DFT results

Task: estimate the r2SCAN meta-GGA result for CaPdCuGa [R3m].
Answer: unscreened plasma energy of free electrons 6.57 eV, least unscreened plasma energy over polarisations 4.00 eV, lowest plasmon 11.51 eV, plasmonic quality −ε1/ε2 at 633 nm 2.3, sunlight absorbed by an opaque piece 30 % and daylight through a 10 nm film 62 %